First-principles data

Formula  Symmetry  System  Theory  Result
NiC2N4H2  Pnnm  at 300 K  r²SCAN  median v<sub>g</sub> of heat-carrying phonons along the κ<sub>max</sub> direction 3.4 km s⁻¹; median τ of heat-carrying phonons along the κ<sub>max</sub> direction 5.7 ps
hexagonal NdTa<sub>7</sub>O<sub>19</sub>  #188  T = 300 K  r²SCAN  median phonon group velocity (heat-carrying modes, minimum-κ direction) 1.8 km s⁻¹
trigonal ZnS<sub>2</sub>O<sub>6</sub>F<sub>2</sub>  #147  T = 300 K  r2SCAN+rVV10  median phonon group velocity (heat-carrying modes, minimum-κ direction) 1.3 km s⁻¹; κ-weighted median phonon lifetime for transport along the least conductive direction 6.4 ps
monoclinic Pd(NO<sub>3</sub>)<sub>2</sub>  #14  T = 300 K  r2SCAN+rVV10  median phonon group velocity (heat-carrying modes, minimum-κ direction) 1.2 km s⁻¹; κ-weighted median phonon lifetime for transport along the least conductive direction 6.8 ps
orthorhombic Hg(NH<sub>2</sub>)Cl  #51  T = 300 K  r2SCAN+rVV10  median v<sub>g</sub> of heat-carrying phonons along the κ<sub>max</sub> direction 2.3 km s⁻¹; median τ of heat-carrying phonons along the κ<sub>max</sub> direction 3.7 ps
hexagonal SrSO<sub>4</sub>  #181  T = 300 K  r²SCAN  median phonon group velocity (heat-carrying modes, minimum-κ direction) 2.2 km s⁻¹
tavorite-type Fe(SO<sub>4</sub>)F  #15  T = 600 K  r2SCAN+U  median v<sub>g</sub> of heat-carrying phonons along the κ<sub>max</sub> direction 2.7 km s⁻¹; median τ of heat-carrying phonons along the κ<sub>max</sub> direction 2.3 ps
monoclinic NaZn(CO<sub>3</sub>)(OH)  #7  T = 300 K  r²SCAN  median v<sub>g</sub> of heat-carrying phonons along the κ<sub>max</sub> direction 1.5 km s⁻¹
triclinic AgSO<sub>4</sub>  #2  T = 300 K  r²SCAN  median v<sub>g</sub> of heat-carrying phonons along the κ<sub>max</sub> direction 2.4 km s⁻¹
orthorhombic PbB<sub>5</sub>O<sub>7</sub>F<sub>3</sub>  #36  T = 300 K  r²SCAN  median phonon group velocity (heat-carrying modes, minimum-κ direction) 1.6 km s⁻¹
O-form P<sub>2</sub>O<sub>5</sub>  -  T = 300 K  r²SCAN  median v<sub>g</sub> of heat-carrying phonons along the κ<sub>max</sub> direction 2.4 km s⁻¹
tetragonal GeO<sub>2</sub>  #119  T = 600 K  r²SCAN  median phonon group velocity (heat-carrying modes, minimum-κ direction) 1.8 km s⁻¹
trigonal Pb<sub>2</sub>(BO<sub>3</sub>)Br  #150  T = 300 K  r²SCAN  median phonon group velocity (heat-carrying modes, minimum-κ direction) 0.89 km s⁻¹
cubic Mn<sub>4</sub>P<sub>6</sub>N<sub>12</sub>S  #217  T = 600 K  r²SCAN  v<sub>median</sub> of heat-carrying phonons 3.8 km s⁻¹
rhombohedral Ag<sub>2</sub>MnTeO<sub>6</sub>  #146  T = 600 K  r2SCAN+U  median phonon group velocity (heat-carrying modes, minimum-κ direction) 2.4 km s⁻¹
monoclinic CsCrP<sub>2</sub>S<sub>7</sub>  #5  T = 300 K  r²SCAN  median v<sub>g</sub> of heat-carrying phonons along the κ<sub>max</sub> direction 1.2 km s⁻¹